B3PAsSb (Imm2), under 6 GPa pressure
functional: DFT (r2SCAN)
volume: 14 Å³/atom

Ag2InGaSe2Te2 (C2)
functional: hybrid DFT (HSE06)
lattice constant a: 8.886 Å
lattice constant b: 11.96 Å
lattice constant c: 6.214 Å
density: 5.714 g/cm³
mean distance to the nearest neighbour: 2.579 Å
β of the conventional cell: 134.3 °

LiBa4AgC2O10 (I-42m)
functional: DFT-PBEsol
shear modulus (Hill average): 30.64 GPa
Young's modulus (Hill average): 80.64 GPa
elastic constant C11: 141.8 GPa
elastic constant C12: 44.04 GPa
elastic constant C13: 44.93 GPa

Y2Ni2GeSi (P-6m2)
functional: PBEsol+U
density of states within about 0.2 eV of the Fermi level: 0.898 states/eV per atom

HfPdNiAl (F-43m)
functional: DFT (r2SCAN)
density of states within about 0.2 eV of the Fermi level: 0.616 states/eV per atom
mean Fermi velocity: 4.384 10⁵ m/s
Drude plasma energy (mean over directions): 4.777 eV
resistivity times mean free path, ρλ (mean over directions): 10.34 10⁻¹⁶ Ω m²

SrO (P6_3mc)
functional: CAM-B3LYP
calculated smallest direct gap: 7.480 eV
expt.: SrO (phase not stated): smallest direct gap 5.79 eV (2 K, at X)

Zr2AgZn6 (P6/mmm)
functional: PET-OMAD-S (machine-learned potential)
remark: without LO-TO splitting
highest zone-center phonon frequency: 234 cm-1

BeZn3Se4 (R3m)
functional: hybrid DFT (HSE06)
volume: 22 Å³/atom